Zn diffusion in bulk Ir by r2SCAN meta-GGA (remark: this method missed its lab check) → energy difference between substitutional Zn and the most stable state of Zn there 0.00 eV, energy difference between the substitutional Zn–vacancy pair on Ir sites and the most stable state of Zn there 1.63 eV
diffusion of Zn along the Σ11 (113)[1-10] symmetric tilt GB in fcc Cu by DFT (PBEsol) (remark: the same calculation in r2SCAN missed its lab check) → energy difference between substitutional Zn and the most stable state of Zn there 0.00 eV, energy difference between the substitutional Zn–vacancy pair on Cu sites and the most stable state of Zn there 0.99 eV, energy penalty for Zn as an interstitial or interstitialcy relative to its most stable state there 2.10 eV